Calculated properties

[HSE06] Sr12IrTa7O32 in P1, triclinic: calculated E_g^SOC = 1.98 eV, volumetric mass density = 6.30 g/cc, ΔE vs. competing phases = 65 meV atom⁻¹
[r2SCAN] ilmenite cadmium metastannate: average volume per atom = 13.0 Å³ per atom